Calculated properties

4H-SiC, $\mathrm{Al_{Si}}$–$\mathrm{Si_{C}}$ complex, in its lowest form at each charge
functional: hybrid DFT (HSE06)
remark: not checked against measurements
transition level ε(0/+) measured from the VBM: 0.75 eV
∂(ε(+1/0) − E$_{VBM}$)/∂P: 13 meV/GPa
pressure coefficient of E$_{C}$ − ε(+1/0): -11 meV/GPa